{"compound": "LiFeO₃", "space_group": "R3̄", "method": "SOGGA", "electron effective mass [m₀]": 2.74}
{"compound": "Ba5Hf4O13", "space_group": "I4/mmm", "system": "+2% uniaxial strain along [001]", "method": "r2SCAN", "electron effective mass [m₀]": 0.86}